First-principles data

intermetallic Ca4RhPd3 (space group P4/mmm), neutral Pd-on-Rh antisite (Pd_{Rh}), supercell size: 32 atoms / DFT-r2SCAN / average outward displacement of the defect's nearest neighbors 0.034 Å / largest displacement of a host atom 0.034 Å
HfTiRh6 (space group P4/mmm), neutral Ti-on-Hf antisite, 32-atom cell / DFT-r2SCAN / average outward displacement of the defect's nearest neighbors -0.040 Å / largest displacement of a host atom 0.042 Å
zirconium titanium sulfide Zr2TiS6 (space group P-3m1), neutral Zr-on-Ti antisite (Zr_{Ti}), supercell size: 36 atoms / r2SCAN+D3(BJ) / average outward displacement of the defect's nearest neighbors 0.094 Å / largest displacement of a host atom 0.094 Å
MoSeTe3Zr (space group P3m1), neutral Te vacancy (V_{Te}) (site 3 of 3), supercell size: 24 atoms / r2SCAN+rVV10 / average outward displacement of the defect's nearest neighbors 0.264 Å / largest displacement of a host atom 0.647 Å